Crystal & System & Theory & Remark & Vertical level above valence band of monoclinic ZrO2 (charge +1 to 0) [eV] & Relaxation energy after the vertical transition (charge +1 to 0) [eV] & Vertical level above valence band of monoclinic ZrO2 (charge 0 to +1) [eV] & Relaxation energy after the vertical transition (charge 0 to +1) [eV] & Mass-weighted displacement ΔQ between the charge states (+1/0) [amu^½ Å] \\
\hline
O vacancy near the interface of monoclinic-phase ZrO₂(001) on an amorphous SiO₂ layer & in monoclinic ZrO₂, 1.5 Å from interface 1, at a 3-Zr coordinated site & HSE06 & one site in one model; this method missed its lab check & 4.94 & 0.93 & 3.03 & 0.98 & 2.6 \\